Simulation summary

* monoclinic KCN5O2 (Cc, No. 9): HSE06 hybrid DFT (remark: doubtful) hole effective mass (harmonic mean over directions) 2.730 m₀
* tetragonal K2CaTa2O7 (I4/mmm, No. 139): r2SCAN meta-GGA (remark: doubtful) hole effective mass (harmonic mean over directions) 2.007 m₀